According to mBEEF, TiNbSi (Ima2) has a volume of 15.6 Å³ per atom.